First-principles data

Crystal	Symmetry	Case	Theory	Mean-field Curie temperature from energy mapping [K]
cobalt vanadium oxide (CoVO3)	Cmcm	transition: Curie	r2SCAN+U fit to orders, mean field	94
nickel chromium fluoride (NiCrF6)	R-3	-	r2SCAN+U+rVV10 fit to orders, mean field	74